amorphous HfO2 with 6.7 OH/nm², Hf(NO3)4 adsorbed on a full inhibitor layer of bis(dimethylamino)dimethylsilane (bound by SiMe2(NMe2)2 + H* → SiC4H12N* + C2H7N; 1.7 per nm²), 1.19 nm² cell
functional: r2SCAN+rVV10
remark: not checked against measurements; one patch of a glass that a learned potential made
molecular adsorption energy, E(surface + molecule) − E(surface) − E(molecule): -0.64 eV

pristine W(110), H2 adsorbed on a full inhibitor layer of pyrrole (bound by pyrrole → C4H4N* + ½ H2; 4.7 per nm²), 1.48 nm² cell
functional: RPBE//r2SCAN+rVV10
remark: r2SCAN+rVV10 missed its lab check on layers' densities and losses
molecular adsorption energy, E(surface + molecule) − E(surface) − E(molecule): 0.26 eV

pristine Cu(111), TiI4 adsorbed, 0.88 nm² cell
functional: RPBE//r2SCAN+rVV10
remark: not checked against measurements
molecular adsorption energy, E(surface + molecule) − E(surface) − E(molecule): -0.11 eV

Cl-covered α-cristobalite SiO2(101) (Cl coverage 4.9 nm⁻²), tetrakis(ethylmethylamido)hafnium adsorbed, 1.63 nm² cell
functional: r2SCAN+rVV10
remark: not checked against measurements
molecular adsorption energy, E(surface + molecule) − E(surface) − E(molecule): -0.70 eV

clean TiN(100) surface, tricarbonyl(trimethylenemethane)ruthenium adsorbed on a full inhibitor layer of acetone (bound by acetone → C3H5O* + ½ H2; 3.4 per nm²), less one molecule per cell,, 1.78 nm² cell
functional: rev-vdW-DF2//r2SCAN+rVV10
remark: not checked against measurements
molecular adsorption energy, E(surface + molecule) − E(surface) − E(molecule): -0.67 eV

adsorbate-free (111) surface of CoSi2 whose outermost trilayer is Si-Co-Si, tetrakis(dimethylamido)hafnium adsorbed on a full inhibitor layer of aniline (bound by aniline → C6H6N* + H*; 3.6 per nm²), less one molecule per cell,, 1.10 nm² cell
functional: rev-vdW-DF2//r2SCAN+rVV10
remark: not checked against measurements
molecular adsorption energy, E(surface + molecule) − E(surface) − E(molecule): -0.82 eV

bare Ru(0001), bis(N,N'-diisopropylacetamidinato)cobalt adsorbed, 1.57 nm² cell
functional: optB88-vdW//r2SCAN+rVV10
remark: not checked against measurements; the adsorbed molecule has a nearly broken bond
molecular adsorption energy, E(surface + molecule) − E(surface) − E(molecule): -3.79 eV

pristine Mo(110), MoF6 adsorbed on a full inhibitor layer of butylphosphonic acid (bound by BuPO3H2 → PC4H10O3* + ½ H2; 5.9 per nm²), 1.54 nm² cell
functional: r2SCAN+rVV10
remark: not checked against measurements; the adsorbed precursor is ionized, so this holds only at about one per cell
molecular adsorption energy, E(surface + molecule) − E(surface) − E(molecule): -1.52 eV

bare cubic TaN(100), distorted, bis(dimethylamino)dimethylsilane adsorbed, 1.54 nm² cell
functional: r2SCAN+rVV10
remark: not checked against measurements; a structure isn't fully relaxed; the ideal slab's distortion is peculiar to this cell
molecular adsorption energy, E(surface + molecule) − E(surface) − E(molecule): -2.52 eV

Si(100)-(2×1), with one H on each dimer atom, carrying the product of Si-H* + MoCp2H2 → Si-MoH2(C5H5)* + CpH, H2 adsorbed, 1.18 nm² cell
functional: optB88-vdW//r2SCAN+rVV10
remark: not checked against measurements; the precursor's own reaction is doubtful
molecular adsorption energy, E(surface + molecule) − E(surface) − E(molecule): -0.07 eV

bare TiC(100), tetrakis(dimethylamido)hafnium adsorbed, 1.21 nm² cell
functional: optB88-vdW//r2SCAN+rVV10
remark: not checked against measurements
molecular adsorption energy, E(surface + molecule) − E(surface) − E(molecule): -2.54 eV

pristine Co(0001), bis(2,4-dimethylpentadienyl)ruthenium adsorbed, 1.47 nm² cell
functional: RPBE//r2SCAN+rVV10
remark: not checked against measurements; a lower, reacted state exists
molecular adsorption energy, E(surface + molecule) − E(surface) − E(molecule): 0.93 eV